3C-SiC, substitutional Co on the Si site, 3C polytype, charge -1, spin 2, about D2d symmetry, nucleus: Si with 4 C at 1.88 to 1.89 Å, 6.16 Å from the atom with the most spin, mean of 4 alike by HSE06 (remark: the isotropic part lacks core polarization) → ²⁹Si A-tensor principal component of least magnitude -0.27 MHz, intermediate-magnitude principal value of the ²⁹Si hyperfine tensor -0.30 MHz, largest-magnitude principal component of A(²⁹Si) -0.71 MHz